First-principles data

| crystal | space group | system | functional | result |
|---|---|---|---|---|
| hexagonal Br2ClTl3 | P-6m2, no. 187 | shear strain of +2.25% between the [0001] and [1-100] directions | DFT (PBEsol) | average nearest-neighbor distance ⟨d_NN⟩ 3.187 angstrom; shortest Cl nearest-neighbour distance 3.133 angstrom; longest Cl–neighbour distance in the first coordination sphere 3.208 angstrom |
| triclinic Bi3O7P | P-1, no. 2 | lattice fixed to that of Bi3SbO7 | DFT (PBE) | average nearest-neighbor distance ⟨d_NN⟩ 1.917 angstrom; average P-site bond length (6 nearest neighbors) 1.808 angstrom |
| hcp Re | - | +1.5% (0001) biaxial strain, out-of-plane dimension fixed | DFT (PBEsol) | average nearest-neighbor distance ⟨d_NN⟩ 2.745 angstrom; shortest Re nearest-neighbour distance 2.745 angstrom; longest Re–neighbour distance in the first coordination sphere 2.792 angstrom |
| trigonal CoCu2Pd3Sn6 | P-3m1, no. 164 | lattice fixed to that of CoAg3Cu2Sn6 | DFT (PBEsol) | average nearest-neighbor distance ⟨d_NN⟩ 2.665 angstrom; average Pd-site bond length (8 nearest neighbors) 2.769 angstrom |
| tetragonal O6Pb2SnTi | P4/mmm, no. 123 | lattice fixed to that of Ba2TiSnO6 | DFT (PBE) | average nearest-neighbor distance ⟨d_NN⟩ 2.180 angstrom; average Pb-site bond length (12 nearest neighbors) 2.899 angstrom |
| Sc4InN5 | R-3m | +2.25% shear strain between [0001] and [1-100] | DFT (PBEsol) | average nearest-neighbor distance ⟨d_NN⟩ 2.222 angstrom; shortest In nearest-neighbour distance 2.259 angstrom; longest In–neighbour distance in the first coordination sphere 2.325 angstrom |
| triclinic Ge5Si5Sn2 | P1, no. 1 | shear strain of +0.75% between the [010] and [001] directions | r2SCAN meta-GGA | average nearest-neighbor distance ⟨d_NN⟩ 2.443 angstrom; shortest Ge nearest-neighbour distance 2.402 angstrom; longest Ge–neighbour distance in the first coordination sphere 2.570 angstrom |
| trigonal ordered MoS0.25Te1.75 | P3m1, no. 156 | shear strain of +1.5% between the [1-100] and [11-20] directions | rev-vdW-DF2 | average nearest-neighbor distance ⟨d_NN⟩ 2.677 angstrom; shortest Te nearest-neighbour distance 2.716 angstrom; longest Te–neighbour distance in the first coordination sphere 2.745 angstrom |
| HfSnO4 | Cmmm | +1.6% biaxial strain in the (010) plane, other dimensions held | DFT (PBEsol) | average nearest-neighbor distance ⟨d_NN⟩ 2.091 angstrom; shortest Sn nearest-neighbour distance 2.095 angstrom; longest Sn–neighbour distance in the first coordination sphere 2.116 angstrom |
| hexagonal B2C2Cd3Pb3 | P-6m2, no. 187 | lattice fixed to that of Cd3B2Ge3C2 | DFT (PBE) | average nearest-neighbor distance ⟨d_NN⟩ 2.256 angstrom; avg. 1NN shell distance (Pb site) 2.315 angstrom |
| monoclinic Cd3S2SeSn3Te3 | Cm, no. 8 | lattice fixed to that of Sn3Ge3SeS2Te3 | rVV10 | average nearest-neighbor distance ⟨d_NN⟩ 2.884 angstrom; average Cd-site bond length (6 nearest neighbors) 2.999 angstrom |
| wurtzite CdTe | P6_3mc, no. 186 | +2% (11-20) biaxial strain, out-of-plane dimension fixed | DFT (PBEsol) | average nearest-neighbor distance ⟨d_NN⟩ 2.844 angstrom; shortest Te nearest-neighbour distance 2.844 angstrom; longest Te–neighbour distance in the first coordination sphere 2.859 angstrom |
| Co6Pd | P-3m1 | +1.5% biaxial strain in the (0001) plane, other dimensions held | DFT (PBEsol) | average nearest-neighbor distance ⟨d_NN⟩ 2.445 angstrom; shortest Pd nearest-neighbour distance 2.557 angstrom; longest Pd–neighbour distance in the first coordination sphere 2.647 angstrom |
| defect chalcopyrite CdGa2Se4 | I-4 | +1.5% biaxial strain in the (110) plane, other dimensions held | r2SCAN meta-GGA | average nearest-neighbor distance ⟨d_NN⟩ 2.466 angstrom; shortest Cd nearest-neighbour distance 2.672 angstrom; longest Cd–neighbour distance in the first coordination sphere 2.682 angstrom |
| orthorhombic Hf3Ni2Si3 | Cmcm, no. 63 | +1.5% (001) biaxial strain, out-of-plane dimension fixed | DFT-LDA | average nearest-neighbor distance ⟨d_NN⟩ 2.439 angstrom; shortest Si nearest-neighbour distance 2.269 angstrom; longest Si–neighbour distance in the first coordination sphere 2.820 angstrom |
| MoTe2 | - | freestanding sheet, -2.4% in-plane biaxial strain | DFT (PBE) | average nearest-neighbor distance ⟨d_NN⟩ 2.715 angstrom; height difference Δz between the highest and lowest atoms 3.678 angstrom; shortest Te nearest-neighbour distance 2.715 angstrom; longest Te–neighbour distance in the first coordination sphere 2.715 angstrom |
| SSeW | - | freestanding sheet, +0.8% in-plane biaxial strain | r2SCAN meta-GGA | average nearest-neighbor distance ⟨d_NN⟩ 2.461 angstrom; height difference Δz between the highest and lowest atoms 3.205 angstrom; shortest W nearest-neighbour distance 2.424 angstrom; longest W–neighbour distance in the first coordination sphere 2.534 angstrom |
| tetragonal NaSb | P4/mmm, no. 123 | lattice fixed to that of NaBi | DFT (PBEsol) | average nearest-neighbor distance ⟨d_NN⟩ 3.364 angstrom; average Sb-site bond length (12 nearest neighbors) 3.397 angstrom |
| GaAl | Cm | +2.25% shear strain between [001] and [010] | DFT (PBEsol) | average nearest-neighbor distance ⟨d_NN⟩ 2.815 angstrom; shortest Ga nearest-neighbour distance 2.810 angstrom; longest Ga–neighbour distance in the first coordination sphere 3.014 angstrom |
| monoclinic AlIn5P6 | Pm, no. 6 | +1% (001) biaxial strain, out-of-plane dimension fixed | DFT (PBE) | average nearest-neighbor distance ⟨d_NN⟩ 2.525 angstrom; shortest In nearest-neighbour distance 2.568 angstrom; longest In–neighbour distance in the first coordination sphere 2.641 angstrom |
| monoclinic ordered Hf0.5Ti0.5O2 | C2/m, no. 12 | +1.6% (001) biaxial strain, out-of-plane dimension fixed | DFT (PBEsol) | average nearest-neighbor distance ⟨d_NN⟩ 1.978 angstrom; shortest Ti nearest-neighbour distance 1.939 angstrom; longest Ti–neighbour distance in the first coordination sphere 2.011 angstrom |
| CoPdF4 | Cmmm | on the lattice of CoNiF4 | DFT (PBE) | average nearest-neighbor distance ⟨d_NN⟩ 1.962 angstrom; average Pd-site bond length (6 nearest neighbors) 2.128 angstrom |
| Nb2PdS6 | - | freestanding sheet, +2% in-plane biaxial strain | DFT (PBEsol) | average nearest-neighbor distance ⟨d_NN⟩ 2.400 angstrom; height difference Δz between the highest and lowest atoms 3.573 angstrom; shortest S nearest-neighbour distance 2.328 angstrom; longest S–neighbour distance in the first coordination sphere 2.601 angstrom |
| trigonal C2SiTaTi2 | P3m1, no. 156 | shear strain of +4.5% between the [1-100] and [11-20] directions | r2SCAN meta-GGA | average nearest-neighbor distance ⟨d_NN⟩ 2.209 angstrom; shortest Si nearest-neighbour distance 2.641 angstrom; longest Si–neighbour distance in the first coordination sphere 2.693 angstrom |